{"formula": "Cu2CdSnSSe3", "sg": "Cm", "case": "As substitutional on Se (AsSe) (site 2 of 2), 1 in every 12 substituted", "xc": "PET-OMAD-S (machine-learned potential)", "energy of substitution [eV]": 0.98}
{"formula": "In", "sg": "Im-3m", "case": "La on a lattice site (LaIn), 1 in every 32 substituted", "xc": "r2SCAN", "remark": "doubtful", "energy of substitution [eV]": -2.19}